FePd4 (I4/m)
functional: DFT (r2SCAN)
ΔEf: -0.1 eV per atom